Simulation summary

## rocksalt hafnium carbide, +0.5% isotropic strain within the (001) plane
PBEsol results
remark: without LO-TO splitting
highest zone-center phonon frequency: 458 cm-1

## Cu₂GaInO₄ in P3̄m1, No. 164
MACE-MPA-0 (machine-learned potential) results
remark: without LO-TO splitting
highest zone-center phonon frequency: 658 cm-1

## CrTaTe₄ in Cmmm, No. 65
SevenNet-l3i5 (machine-learned potential) results
remark: without LO-TO splitting
highest zone-center phonon frequency: 213 cm-1

## C₃Nb₄Si in P6₃/mmc, No. 194
PET-MAD-S 1.6 (machine-learned potential) results
remark: without LO-TO splitting
highest zone-center phonon frequency: 574 cm-1

## BaCaTi2O6 in Imm2
PBEsol results
remark: without LO-TO splitting
highest zone-center phonon frequency: 800 cm-1

## MoSi2-type Au2Al in I4/mmm
r2SCAN results
remark: without LO-TO splitting
highest zone-center phonon frequency: 193 cm-1

## Sc2GaN3 in Immm, on the lattice of Sc2AlN3
PBEsol results
remark: without LO-TO splitting
highest zone-center phonon frequency: 624 cm-1

## GeO₆SnZn₂ in R3, No. 146
SevenNet-0 (machine-learned potential) results
remark: without LO-TO splitting
highest zone-center phonon frequency: 607 cm-1